DFT results

crystal	system	theory	remark	VBM depth below vacuum [eV]
Sn3SiS8	neutral S vacancy (V_S) (site 3 of 3) in a sheet, 24 atoms per supercell	HSE06@PBE	doubtful	6.12